fcc Rh, vacancy-mediated Rh self-diffusion, path: a nearest-neighbour hop
functional: PBEsol
remark: this method missed its lab check
ΔVm (> 0 if the migration barrier rises under compression): 2.8 Å3
rate of change of the diffusion barrier with equibiaxial tensile strain in the (111) plane, lowest value over orientations: -89 meV/%
strain derivative of the migration barrier for biaxial strain in the (111) plane (tensile positive), maximum over orientations: -64 meV/%
lowest (signed) strain coefficient of the migration energy among orientations, under uniaxial tension along [100]: -137 meV/%
max. dE_m/dε over orientations (uniaxial stress ∥ [100], tensile ε > 0): 38 meV/%

wurtzite AlN, V(Al)-mediated Sc(Al) diffusion, path: the lowest for long-range travel within one plane, charge -3
functional: PBEsol
remark: a rival form or path lies close; not checked against measurements
ΔVm (> 0 if the migration barrier rises under compression): -0.7 Å3
dE_m/dε for in-plane biaxial strain, (001) plane (ε > 0 in tension): 174 meV/%
lowest (signed) strain coefficient of the migration energy among orientations, under uniaxial tension along [100]: 5 meV/%
max. dE_m/dε over orientations (uniaxial stress ∥ [100], tensile ε > 0): 158 meV/%

HfZrO4 (Pc), S migration by the interstitial mechanism, an ordered alloy, path: the lowest for long-range travel along one line, charge +2
functional: PBEsol
remark: a rival form or path lies close; not checked against measurements
ΔVm (> 0 if the migration barrier rises under compression): 7.2 Å3
dE_m/dε for in-plane biaxial strain, (001) plane (ε > 0 in tension): -248 meV/%
strain derivative of the migration barrier for uniaxial stress along [100] (tensile strain positive): -110 meV/%

monoclinic HfO2 (P2_1/c), Ag(i) diffusion, path: the lowest for long-range travel, charge +1
functional: HSE06
remark: a rival form or path lies close; not checked against measurements
ΔVm (> 0 if the migration barrier rises under compression): 6.3 Å3
dE_m/dε for in-plane biaxial strain, (001) plane (ε > 0 in tension): -129 meV/%
strain derivative of the migration barrier for uniaxial stress along [100] (tensile strain positive): -37 meV/%

hcp Ru (P6_3/mmc), V(Ru)-mediated Zr(Ru) diffusion, path: the lowest for long-range travel
functional: PBEsol
remark: a rival form or path lies close; this method missed its lab check
ΔVm (> 0 if the migration barrier rises under compression): 2.8 Å3
dE_m/dε for in-plane biaxial strain, (001) plane (ε > 0 in tension): -66 meV/%
lowest (signed) strain coefficient of the migration energy among orientations, under uniaxial tension along [100]: -72 meV/%
max. dE_m/dε over orientations (uniaxial stress ∥ [100], tensile ε > 0): 37 meV/%

zinc-blende GaAs (F-43m), B migration by the interstitial mechanism, path: the lowest for long-range travel, charge -1
functional: HSE06
remark: a rival form or path lies close; the same calculation in r2SCAN missed its lab check
ΔVm (> 0 if the migration barrier rises under compression): 2.2 Å3
rate of change of the diffusion barrier with equibiaxial tensile strain in the (001) plane, lowest value over orientations: -38 meV/%
strain derivative of the migration barrier for biaxial strain in the (001) plane (tensile positive), maximum over orientations: 29 meV/%
lowest (signed) strain coefficient of the migration energy among orientations, under uniaxial tension along [110]: -34 meV/%
max. dE_m/dε over orientations (uniaxial stress ∥ [110], tensile ε > 0): 23 meV/%

diamond-cubic Ge (Fd-3m), Na(i) diffusion, path: the lowest for long-range travel, charge +1
functional: PBEsol
remark: the same calculation in r2SCAN missed its lab check
ΔVm (> 0 if the migration barrier rises under compression): 4.4 Å3
dE_m/dε for in-plane biaxial strain, (001) plane (ε > 0 in tension): -22 meV/%
lowest (signed) strain coefficient of the migration energy among orientations, under uniaxial tension along [110]: -39 meV/%
max. dE_m/dε over orientations (uniaxial stress ∥ [110], tensile ε > 0): 18 meV/%

monoclinic Ga2O3, Pd(i) diffusion, path: the lowest for long-range travel along one line, charge +2
functional: HSE06
remark: a rival form or path lies close; not checked against measurements
ΔVm (> 0 if the migration barrier rises under compression): 2.5 Å3
dE_m/dε for in-plane biaxial strain, (001) plane (ε > 0 in tension): -115 meV/%
strain derivative of the migration barrier for uniaxial stress along [100] (tensile strain positive): -56 meV/%

C (Fd-3m), Be(i) diffusion, path: the lowest for long-range travel, charge +2
functional: PBEsol
remark: the same calculation in r2SCAN missed its lab check
ΔVm (> 0 if the migration barrier rises under compression): 1.3 Å3
dE_m/dε for in-plane biaxial strain, (001) plane (ε > 0 in tension): -63 meV/%
lowest (signed) strain coefficient of the migration energy among orientations, under uniaxial tension along [110]: -72 meV/%
max. dE_m/dε over orientations (uniaxial stress ∥ [110], tensile ε > 0): 10 meV/%

Mo (Im-3m), V(Mo)-mediated Pd(Mo) diffusion, path: the lowest for long-range travel
functional: r²SCAN
remark: the same calculation in PBEsol missed its lab check
ΔVm (> 0 if the migration barrier rises under compression): 0.4 Å3
rate of change of the diffusion barrier with equibiaxial tensile strain in the (110) plane, lowest value over orientations: -73 meV/%
strain derivative of the migration barrier for biaxial strain in the (110) plane (tensile positive), maximum over orientations: 58 meV/%
strain derivative of the migration barrier for uniaxial stress along [100] (tensile strain positive): -3 meV/%

4H-SiC (P63mc), Ga migration by the interstitial mechanism, path: the lowest for long-range travel within one plane, charge +1
functional: PBEsol
remark: a rival form or path lies close; not checked against measurements
ΔVm (> 0 if the migration barrier rises under compression): 1.9 Å3
dE_m/dε for in-plane biaxial strain, (001) plane (ε > 0 in tension): -22 meV/%
lowest (signed) strain coefficient of the migration energy among orientations, under uniaxial tension along [100]: -26 meV/%
max. dE_m/dε over orientations (uniaxial stress ∥ [100], tensile ε > 0): 19 meV/%

Si-I, Cl(i) diffusion, path: the lowest for long-range travel, charge +1
functional: r²SCAN
remark: this method missed its lab check
ΔVm (> 0 if the migration barrier rises under compression): 2.7 Å3
rate of change of the diffusion barrier with equibiaxial tensile strain in the (001) plane, lowest value over orientations: -59 meV/%
strain derivative of the migration barrier for biaxial strain in the (001) plane (tensile positive), maximum over orientations: 56 meV/%
lowest (signed) strain coefficient of the migration energy among orientations, under uniaxial tension along [110]: -54 meV/%
max. dE_m/dε over orientations (uniaxial stress ∥ [110], tensile ε > 0): 60 meV/%